* ordered Mg0.6Cd0.4Se (I-4m2), in the Mg3Hg2Se5 lattice: r2SCAN meta-GGA lowest ω_opt(Γ) (< 0 if imaginary) 39.63 cm⁻¹